Simulation summary

Formula	Space group	Method	g(E<sub>F</sub>) [per eV per atom]
Ru<sub>5</sub>WSc<sub>2</sub>B<sub>2</sub>	P4/mbm, No. 127	r²SCAN	0.60